a-InGaZnO4, Ga atom (bonded to 4 O; 3.11 Å from the defect) at interstitial H (charge +1; as a hydroxyl; nearest metals In at 2.6 Å, Ga at 2.7 Å, Zn at 2.7 Å, Zn at 2.8 Å and Ga at 3.0 Å) by DFT-r2SCAN (remark: such values missed their lab check; a learned potential made the glass) → quadrupole coupling C_Q of ⁷¹Ga -12.2 MHz, field-gradient asymmetry η 0.81